Relaxed structures from a DFT study of SiH3N(CH3)2 adsorbed on Ni-terminated δ-Ni2Si(100) (axes b < a < c) precovered with 3.8 N(CH3)2 per nm²

They can include metastable forms and reference structures, such as a clean host or a free molecule. Learned potentials proposed many of the starting structures, and made any amorphous part.

A slab (C10H33N5Ni48Si25), relaxed in rev-vdW-DF2 with the first 32 atoms held:
121
Lattice="10.2355 0 0 -0.551 10.2207 0 0 0 27.5" pbc="T T F"
Ni 0.311 1.679 6
Ni 7.85 4.234 6
Ni 5.154 6.789 6
Ni 2.457 9.344 6
Ni 4.737 0.949 6.646
Ni 2.041 3.504 6.646
Ni 9.58 6.059 6.646
Ni 6.883 8.614 6.646
Si 9.008 0.055 6.872
Si 6.311 2.61 6.872
Si 3.615 5.165 6.872
Si 0.918 7.72 6.872
Si 2.542 1.332 7.232
Si -0.155 3.887 7.232
Si 7.384 6.443 7.232
Si 4.687 8.998 7.232
Ni 8.507 2.226 7.459
Ni 5.81 4.782 7.459
Ni 3.114 7.337 7.459
Ni 0.417 9.892 7.459
Ni 6.777 0.401 8.104
Ni 4.081 2.956 8.104
Ni 1.384 5.511 8.104
Ni 8.923 8.067 8.104
Ni 0.762 2.154 8.508
Ni 8.3 4.709 8.508
Ni 5.604 7.264 8.508
Ni 2.907 9.819 8.508
Ni 9.268 0.329 9.154
Ni 6.571 2.884 9.154
Ni 3.874 5.439 9.154
Ni 1.178 7.994 9.154
Si 2.302 3.779 9.325
Si 7.155 8.87 9.31
Si 4.984 1.222 9.355
Si 9.826 6.35 9.438
Si 8.741 2.478 9.77
Si 6.048 5.017 9.782
Si 3.309 7.586 9.777
Si 0.655 10.103 9.794
Ni 2.777 1.604 9.934
Ni 0.086 4.146 9.893
Ni 4.933 9.239 9.873
Ni 7.608 6.685 9.985
Ni 7.157 0.822 10.546
Ni 1.751 5.912 10.55
Ni 4.522 3.394 10.614
Ni 9.341 8.499 10.612
Ni 0.408 1.69 11.005
Ni 7.974 4.356 11.005
Ni 5.118 6.804 11.039
Ni 2.568 9.489 10.967
Ni 6.811 8.542 11.52
Ni 4.737 0.948 11.626
Ni 2.041 3.501 11.57
Ni 9.567 6.139 11.738
Si 9.062 0.074 11.925
Ni 8.509 2.256 12.121
Si 3.584 5.166 12.052
Ni 2.921 7.408 12.132
Si 6.273 2.493 12.189
Si -0.122 3.916 12.21
Ni 5.829 4.705 12.205
Si 4.654 8.977 12.176
Si 2.591 1.421 12.303
Ni 0.496 9.712 12.285
Si 7.387 6.484 12.416
Ni 6.917 0.288 12.925
Ni 1.478 5.408 13.001
Si 0.696 7.553 12.988
Ni 4.107 3.034 13.124
Ni 8.697 8.29 13.071
N 1.858 0.625 13.762
N 6.625 5.572 13.837
H 0.139 1.865 13.91
H 8.307 4.304 14.122
H 5.038 6.935 14.139
H 2.99 9.626 14.182
H 6.651 0.435 14.416
C 0.833 1.313 14.554
N 1.142 6.667 14.578
H 8.613 8.211 14.608
C 7.418 4.651 14.662
C 5.556 6.131 14.675
H 3.078 7.509 14.683
Si 7.29 9.391 14.678
C 2.216 10.196 14.708
H 6.806 3.777 14.917
H 4.838 5.332 14.908
H 9.418 6.03 14.944
N 4.047 2.986 14.974
H 0.258 0.554 15.104
H 2.284 4.126 15.137
H 3.25 0.739 15.334
H 5.751 1.793 15.301
H 1.302 2.01 15.261
H 8.16 2 15.292
C 2.335 7.048 15.346
H 6.354 8.443 15.34
H 1.625 9.526 15.348
C 0.102 6.209 15.5
H 7.719 5.15 15.601
H 5.975 6.531 15.613
C 3.053 3.663 15.774
H 2.785 6.169 15.823
C 5.015 2.381 15.86
N 8.518 0.068 16.021
H 0.413 5.276 16.005
H 2.066 7.76 16.146
C 8.435 1.496 16.229
H -0.093 6.975 16.274
H 3.524 4.443 16.413
H 2.561 2.967 16.488
H 5.547 3.15 16.462
H 4.527 1.712 16.604
H 9.407 1.91 16.565
H 7.685 1.759 17.004
H 8.47 8.485 16.984
C 8.479 9.57 17.168
H 9.523 9.866 17.405
H 7.869 9.76 18.074

A slab (C10H33N5Ni48Si25), relaxed in rev-vdW-DF2 with the first 32 atoms held:
121
Lattice="10.2355 0 0 -0.551 10.2207 0 0 0 27.5" pbc="T T F"
Ni 0.311 1.679 6
Ni 7.85 4.234 6
Ni 5.154 6.789 6
Ni 2.457 9.344 6
Ni 4.737 0.949 6.646
Ni 2.041 3.504 6.646
Ni 9.58 6.059 6.646
Ni 6.883 8.614 6.646
Si 9.008 0.055 6.872
Si 6.311 2.61 6.872
Si 3.615 5.165 6.872
Si 0.918 7.72 6.872
Si 2.542 1.332 7.232
Si -0.155 3.887 7.232
Si 7.384 6.443 7.232
Si 4.687 8.998 7.232
Ni 8.507 2.226 7.459
Ni 5.81 4.782 7.459
Ni 3.114 7.337 7.459
Ni 0.417 9.892 7.459
Ni 6.777 0.401 8.104
Ni 4.081 2.956 8.104
Ni 1.384 5.511 8.104
Ni 8.923 8.067 8.104
Ni 0.762 2.154 8.508
Ni 8.3 4.709 8.508
Ni 5.604 7.264 8.508
Ni 2.907 9.819 8.508
Ni 9.268 0.329 9.154
Ni 6.571 2.884 9.154
Ni 3.874 5.439 9.154
Ni 1.178 7.994 9.154
Si 4.985 1.225 9.348
Si 7.145 8.868 9.282
Si 2.307 3.772 9.354
Si 9.822 6.343 9.379
Si 8.74 2.482 9.772
Si 6.037 5.018 9.779
Si 3.323 7.575 9.781
Si 0.665 10.136 9.776
Ni 0.087 4.151 9.888
Ni 4.926 9.241 9.877
Ni 2.791 1.595 9.958
Ni 7.612 6.69 9.962
Ni 7.168 0.829 10.536
Ni 4.522 3.393 10.632
Ni 1.736 5.93 10.598
Ni 9.398 8.499 10.605
Ni 0.401 1.755 10.986
Ni 7.906 4.314 11.009
Ni 5.184 6.817 11.016
Ni 2.548 9.454 10.993
Ni 6.846 8.579 11.495
Ni 4.785 0.923 11.616
Ni 2.057 3.495 11.614
Ni 9.501 6.076 11.654
Si 9.04 0.073 11.904
Si 3.549 5.141 12.103
Ni 3.066 7.364 12.147
Ni 8.525 2.255 12.158
Si 6.295 2.512 12.178
Si -0.133 3.918 12.185
Ni 5.785 4.72 12.241
Si 4.71 8.995 12.201
Si 2.67 1.403 12.326
Si 0.809 7.649 12.252
Ni 0.437 9.864 12.255
Si 7.346 6.511 12.389
Ni 6.969 0.305 12.939
Ni 8.773 8.233 13.004
Ni 1.372 5.519 13.061
Ni 4.167 2.994 13.163
N 1.871 0.644 13.773
N 6.553 5.68 13.829
H 0.346 2.103 13.988
H 8.186 4.368 14.131
H 5.006 7.113 14.108
H 2.814 9.395 14.117
H 7.198 0.543 14.433
H 8.727 7.976 14.521
C 1.032 1.515 14.609
C 5.475 6.275 14.639
Si 7.521 9.305 14.635
C 7.382 4.844 14.705
C 2.094 10.005 14.677
H 4.709 5.516 14.832
N 1.287 5.624 14.893
N 4.254 2.814 14.991
H 2.684 7.193 15.022
H 5.502 1.115 15.063
H 1.672 2.195 15.191
H -0.131 4.099 15.212
H 6.757 4.058 15.157
H 1.395 9.34 15.205
H 0.432 0.875 15.268
H 6.468 8.483 15.296
H 3.179 0.402 15.413
H 2.888 4.349 15.414
H 7.818 5.467 15.505
H 5.879 6.635 15.598
C 1.944 6.671 15.642
H 8.255 1.82 15.696
C 5.109 1.901 15.717
C 0.364 4.917 15.748
C 3.585 3.679 15.933
H 1.207 7.415 16.014
N 8.39 10.068 15.965
H 9.823 5.601 16.149
H 5.964 2.437 16.181
C 8.573 1.144 16.504
H 4.312 4.282 16.52
H 2.454 6.263 16.541
H 9.294 8.251 16.529
H 4.562 1.43 16.561
H 0.888 4.491 16.631
H 3.022 3.081 16.682
H 9.441 1.607 17.011
C 8.974 9.205 16.975
H 7.752 1.083 17.249
H -0.372 9.683 17.429
H 8.265 8.972 17.798

A slab (C10H33N5Ni48Si25), relaxed in rev-vdW-DF2 with the first 32 atoms held:
121
Lattice="10.2355 0 0 -0.551 10.2207 0 0 0 27.5" pbc="T T F"
Ni 0.311 1.679 6
Ni 7.85 4.234 6
Ni 5.154 6.789 6
Ni 2.457 9.344 6
Ni 4.737 0.949 6.646
Ni 2.041 3.504 6.646
Ni 9.58 6.059 6.646
Ni 6.883 8.614 6.646
Si 9.008 0.055 6.872
Si 6.311 2.61 6.872
Si 3.615 5.165 6.872
Si 0.918 7.72 6.872
Si 2.542 1.332 7.232
Si -0.155 3.887 7.232
Si 7.384 6.443 7.232
Si 4.687 8.998 7.232
Ni 8.507 2.226 7.459
Ni 5.81 4.782 7.459
Ni 3.114 7.337 7.459
Ni 0.417 9.892 7.459
Ni 6.777 0.401 8.104
Ni 4.081 2.956 8.104
Ni 1.384 5.511 8.104
Ni 8.923 8.067 8.104
Ni 0.762 2.154 8.508
Ni 8.3 4.709 8.508
Ni 5.604 7.264 8.508
Ni 2.907 9.819 8.508
Ni 9.268 0.329 9.154
Ni 6.571 2.884 9.154
Ni 3.874 5.439 9.154
Ni 1.178 7.994 9.154
Si 4.989 1.204 9.306
Si 2.282 3.768 9.306
Si 9.831 6.314 9.305
Si 7.124 8.879 9.302
Si 6.069 5.055 9.72
Si 0.677 10.166 9.723
Si 8.749 2.483 9.767
Si 3.357 7.592 9.767
Ni 2.794 1.598 9.923
Ni 7.635 6.707 9.922
Ni 0.069 4.123 9.977
Ni 4.912 9.235 9.975
Ni 7.182 0.831 10.506
Ni 1.791 5.937 10.507
Ni 4.544 3.446 10.559
Ni 9.384 8.556 10.553
Ni 0.391 1.629 11.109
Ni 7.791 4.311 11.111
Ni 5.234 6.735 11.111
Ni 2.407 9.421 11.106
Ni 4.716 0.933 11.544
Ni 2.025 3.481 11.544
Ni 9.557 6.039 11.542
Ni 6.866 8.592 11.538
Si 0.882 7.685 11.945
Si 8.975 0.018 11.956
Si 6.274 2.579 11.962
Si 3.585 5.125 11.963
Ni 8.482 2.202 12.146
Ni 3.089 7.31 12.146
Si 2.535 1.325 12.263
Si 7.376 6.434 12.262
Si -0.195 3.845 12.361
Si 4.648 8.953 12.356
Ni 5.78 4.751 12.695
Ni 0.388 9.856 12.673
Ni 6.789 0.417 12.889
Ni 1.397 5.526 12.892
Ni 8.943 8.09 12.939
Ni 4.103 2.981 12.952
N 0.289 4.356 14.102
N 5.137 9.46 14.093
H 4.08 0.607 14.386
H 1.786 2.866 14.389
N 5.028 3.962 14.388
H 8.96 5.774 14.386
H 6.67 8.006 14.365
N -0.352 9.062 14.365
H 1.189 7.613 14.632
H 8.95 0.34 14.663
H 6.586 2.537 14.672
H 3.53 5.452 14.669
C 0.979 3.36 14.945
C 9.492 4.992 14.942
C 5.849 8.472 14.924
C 4.106 10.082 14.947
C 4.261 4.867 15.249
C 0.591 8.332 15.215
C 9.134 9.973 15.235
H 0.262 2.598 15.299
C 5.967 3.24 15.252
H 8.766 4.236 15.292
H 5.149 7.687 15.265
H 3.423 9.31 15.347
H 1.282 9.028 15.726
H 0.137 0.449 15.751
H 5.145 0.362 15.8
H 1.412 3.865 15.824
H 6.636 3.95 15.776
H -0.263 5.449 15.824
H 4.94 5.57 15.773
H 6.267 8.977 15.811
H 5.417 2.67 16.026
H 3.718 4.292 16.026
H 0.041 7.775 15.999
H 8.596 9.402 16.018
H 2.537 6.561 17.516
H 4.762 7.611 17.683
H 3.519 0.891 18.043
H 1.123 7.43 18.165
N 2.934 8.506 18.231
H 0.786 9.98 18.204
C 2.198 7.253 18.309
H 4.892 9.287 18.269
C 4.366 8.333 18.419
Si 2.197 10.003 18.685
H 2.335 6.738 19.282
H 4.62 7.954 19.43
H 2.728 0.051 20.164

A slab (C10H33N5Ni48Si25), relaxed in rev-vdW-DF2 with the first 32 atoms held:
121
Lattice="10.2355 0 0 -0.551 10.2207 0 0 0 27.5" pbc="T T F"
Ni 0.311 1.679 6
Ni 7.85 4.234 6
Ni 5.154 6.789 6
Ni 2.457 9.344 6
Ni 4.737 0.949 6.646
Ni 2.041 3.504 6.646
Ni 9.58 6.059 6.646
Ni 6.883 8.614 6.646
Si 9.008 0.055 6.872
Si 6.311 2.61 6.872
Si 3.615 5.165 6.872
Si 0.918 7.72 6.872
Si 2.542 1.332 7.232
Si -0.155 3.887 7.232
Si 7.384 6.443 7.232
Si 4.687 8.998 7.232
Ni 8.507 2.226 7.459
Ni 5.81 4.782 7.459
Ni 3.114 7.337 7.459
Ni 0.417 9.892 7.459
Ni 6.777 0.401 8.104
Ni 4.081 2.956 8.104
Ni 1.384 5.511 8.104
Ni 8.923 8.067 8.104
Ni 0.762 2.154 8.508
Ni 8.3 4.709 8.508
Ni 5.604 7.264 8.508
Ni 2.907 9.819 8.508
Ni 9.268 0.329 9.154
Ni 6.571 2.884 9.154
Ni 3.874 5.439 9.154
Ni 1.178 7.994 9.154
Si 4.994 1.224 9.34
Si 2.291 3.759 9.303
Si 9.824 6.313 9.315
Si 7.145 8.879 9.315
Si 3.378 7.613 9.718
Si 0.671 10.164 9.735
Si 8.73 2.47 9.79
Si 6.037 5.058 9.755
Ni 0.082 4.125 9.941
Ni 7.613 6.679 9.929
Ni 4.955 9.262 9.901
Ni 2.803 1.594 9.959
Ni 1.85 5.978 10.536
Ni 9.303 8.503 10.517
Ni 7.203 0.816 10.624
Ni 4.56 3.451 10.616
Ni 0.379 1.779 11.016
Ni 7.777 4.277 11.027
Ni 2.562 9.37 11.026
Ni 5.072 6.783 11.136
Ni 9.544 5.928 11.548
Ni 4.721 0.958 11.598
Ni 2.105 3.478 11.563
Ni 6.896 8.525 11.556
Si 0.877 7.679 11.774
Si 6.268 2.55 12.045
Si 3.572 5.208 11.998
Ni 0.453 9.915 12.082
Si 8.415 10.172 12.054
Ni 8.445 2.179 12.224
Si 4.682 8.954 12.169
Si -0.033 3.791 12.333
Si 7.421 6.415 12.285
Si 2.565 1.397 12.429
Ni 5.829 4.774 12.605
Ni 2.997 7.437 12.664
Ni 1.393 5.504 12.875
Ni 9.11 8.039 12.948
Ni 6.777 0.244 13.079
Ni 4.16 3.103 13.091
N 9.399 3.006 13.8
H 0.509 1.387 14.032
H 2.74 8.122 14.103
N 3.101 1.791 14.214
H 3.566 10.151 14.236
H 8.173 4.673 14.263
H 0.932 5.365 14.346
N 5.148 4.324 14.394
H 5.895 7.875 14.424
H 4.124 6.179 14.494
Si 1.528 6.994 14.472
H 9.114 1.091 14.638
C 9.903 1.849 14.555
H 0.857 9.797 14.62
H 1.808 3.395 14.734
H 6.365 2.672 14.844
C 8.826 3.942 14.761
N -0.061 7.903 14.772
C 3.807 0.718 14.929
N 6.312 9.899 14.86
C 2.44 2.639 15.215
C 4.563 5.424 15.157
H 9.647 4.463 15.285
H 8.927 6.286 15.35
C 5.835 8.592 15.253
H 4.706 1.101 15.426
C 5.82 3.472 15.358
C 0.277 9.218 15.352
H 8.254 3.394 15.514
H -0.035 2.158 15.567
H 4.775 8.624 15.6
H 9.587 9.761 15.589
H 3.147 0.287 15.7
H 7.512 1.446 15.83
H 3.197 3.156 15.823
H 5.352 5.915 15.76
C 9.33 7.207 15.772
H 1.851 2.02 15.911
H 3.786 5.071 15.863
H 2 6.819 15.894
H 6.508 4.062 15.991
H 8.488 7.863 16.033
C 7.158 0.437 16.053
H 5.095 3.011 16.058
H 6.42 8.187 16.106
H 0.861 9.097 16.287
H 6.269 0.527 16.72
H -0.338 6.981 16.697
H 7.387 10.153 16.666

A slab (C8H24N4Ni48Si24), relaxed in rev-vdW-DF2 with the first 32 atoms held:
108
Lattice="10.2355 0 0 -0.551 10.2207 0 0 0 27.5" pbc="T T F"
Ni 0.311 1.679 6
Ni 7.85 4.234 6
Ni 5.154 6.789 6
Ni 2.457 9.344 6
Ni 4.737 0.949 6.646
Ni 2.041 3.504 6.646
Ni 9.58 6.059 6.646
Ni 6.883 8.614 6.646
Si 9.008 0.055 6.872
Si 6.311 2.61 6.872
Si 3.615 5.165 6.872
Si 0.918 7.72 6.872
Si 2.542 1.332 7.232
Si -0.155 3.887 7.232
Si 7.384 6.443 7.232
Si 4.687 8.998 7.232
Ni 8.507 2.226 7.459
Ni 5.81 4.782 7.459
Ni 3.114 7.337 7.459
Ni 0.417 9.892 7.459
Ni 6.777 0.401 8.104
Ni 4.081 2.956 8.104
Ni 1.384 5.511 8.104
Ni 8.923 8.067 8.104
Ni 0.762 2.154 8.508
Ni 8.3 4.709 8.508
Ni 5.604 7.264 8.508
Ni 2.907 9.819 8.508
Ni 9.268 0.329 9.154
Ni 6.571 2.884 9.154
Ni 3.874 5.439 9.154
Ni 1.178 7.994 9.154
Si 4.984 1.22 9.337
Si 2.303 3.776 9.343
Si 9.837 6.353 9.41
Si 7.151 8.873 9.354
Si 8.748 2.475 9.771
Si 6.046 5.024 9.782
Si 3.317 7.587 9.775
Si 0.656 10.112 9.797
Ni 2.776 1.595 9.94
Ni 0.085 4.146 9.906
Ni 4.928 9.242 9.895
Ni 7.62 6.688 9.971
Ni 7.183 0.819 10.51
Ni 4.521 3.423 10.617
Ni 1.778 5.9 10.553
Ni 9.332 8.553 10.556
Ni 0.385 1.677 11.019
Ni 7.926 4.331 11.025
Ni 5.154 6.814 11.013
Ni 2.522 9.454 11.012
Ni 4.685 0.95 11.587
Ni 2.05 3.461 11.596
Ni 6.819 8.547 11.596
Ni 9.63 6.068 11.674
Ni 8.496 2.213 12.137
Si 6.271 2.541 12.063
Si 3.57 5.119 12.122
Ni 3.011 7.356 12.12
Si 8.96 0.002 12.16
Si -0.128 3.862 12.214
Si 4.65 8.998 12.215
Si 2.54 1.379 12.348
Ni 5.79 4.747 12.281
Ni 0.42 9.758 12.321
Si 7.436 6.425 12.365
Ni 6.765 0.377 12.852
Si 0.849 7.554 12.877
Ni 8.861 8.098 12.879
Ni 1.45 5.357 13.019
Ni 4.146 2.952 13.114
N 1.76 0.641 13.843
N 6.672 5.659 13.869
H 0.089 1.948 14.004
H 5.262 7.219 14.108
H 8.16 4.169 14.162
H 2.85 9.576 14.242
N 1.123 6.704 14.531
C 0.785 1.398 14.646
H 6.118 1.301 14.668
C 7.375 4.692 14.724
C 5.816 6.496 14.719
H 3.163 7.2 14.716
H 9.286 6.482 14.778
C 2.069 10.131 14.777
N 4.49 2.634 14.9
H 6.648 3.951 15.083
H 0.201 0.688 15.257
H 1.305 2.109 15.31
H 5.102 5.856 15.261
H 1.445 9.428 15.35
C -0.041 6.507 15.396
C 2.325 6.89 15.352
H 3.091 0.617 15.476
C 5.478 1.742 15.465
H 2.973 3.942 15.525
H 6.431 7.052 15.453
H 7.82 5.201 15.595
H 2.594 5.951 15.862
H 5.022 0.901 16.026
C 3.771 3.321 15.953
H 0.038 5.556 15.955
H -0.13 7.337 16.125
H 2.158 7.656 16.132
H 6.147 2.267 16.181
H 4.447 3.97 16.554
H 3.312 2.609 16.673
